First-principles data

DFT-HSE06 gives a titanium–indium defect pair (Ti_Hf–In_Hf) in baddeleyite-type HfO₂ (remark: the host may rearrange around In_Hf–Ti_Hf(+1)) a spin magnetic moment in the +1 charge state of 2 Bohr magnetons.

DFT-HSE06 predicts that a calcium–carbon defect pair (Ca_Zr–C_O) in baddeleyite (ZrO₂) (remark: the host may rearrange around C_O–Ca_Zr(+1)) has a spin magnetic moment in the +1 charge state of 1 Bohr magnetons.

DFT-HSE06 gives a zinc–chlorine defect pair (Zn_Ga–Cl_O) in β-Ga₂O₃ a spin magnetic moment in the +2 charge state of 0 Bohr magnetons, a spin magnetic moment in the +1 charge state of 1 Bohr magnetons and a spin magnetic moment in the 0 charge state of 0 Bohr magnetons.

DFT-HSE06 gives a carbon–carbon defect pair (C_Si–C_Si) in alpha-quartz SiO₂ (P3₂21) a spin magnetic moment in the +1 charge state of 1 Bohr magnetons.

DFT-HSE06 gives strontium incorporated on the hafnium sublattice (Sr_Hf) in monoclinic HfZrO₄ (Pc) (alloy in an ordered configuration) (remark: the host may rearrange around Sr_Hf(+2)) a spin magnetic moment in the +2 charge state of 2 Bohr magnetons.

DFT-HSE06 predicts that a zirconium–magnesium defect pair (Zr_Al–Mg_Al) in alpha-Al₂O₃ (R-3c) has a spin magnetic moment in the +1 charge state of 1 Bohr magnetons, a spin magnetic moment in the 0 charge state of 0 Bohr magnetons, a spin magnetic moment in the -1 charge state of 1 Bohr magnetons and a spin magnetic moment in the -2 charge state of 2 Bohr magnetons.

DFT-HSE06 gives a molybdenum–germanium defect pair (Mo_In–Ge_In) in cubic In₂O₃ a spin magnetic moment in the +4 charge state of 0 Bohr magnetons and a spin magnetic moment in the +3 charge state of 1 Bohr magnetons.

DFT-HSE06 predicts that a nitrogen–arsenic defect pair (Nᵢ–As_N) in GaN (remark: As_N–N_i(-1) is lower with its parts further apart) has a spin magnetic moment in the -1 charge state of 0 Bohr magnetons.

DFT-HSE06 gives phosphorus incorporated on the silicon sublattice (P_Si) in 4H-SiC a spin magnetic moment in the +1 charge state of 0 Bohr magnetons.

DFT-HSE06 gives Mo on W's site next to P on Se's site in 2H-WSe2 (P63/mmc) a spin magnetic moment in the 0 charge state of 1 Bohr magnetons and a spin magnetic moment in the -1 charge state of 0 Bohr magnetons.

DFT-HSE06 gives an indium–germanium defect pair (In_Si–Ge_Si) in Si (remark: Ge_Si–In_Si(0) may not be converged) a spin magnetic moment in the 0 charge state of 1 Bohr magnetons.

DFT-HSE06 predicts that Mg on Zn's site next to interstitial F in InGaZnO4 (P2/m) (an ordered alloy) (remark: Mg_Zn–F_i can rearrange into a lower defect; another spin is within 0.1 eV) has a spin magnetic moment in the +2 charge state of 3 Bohr magnetons.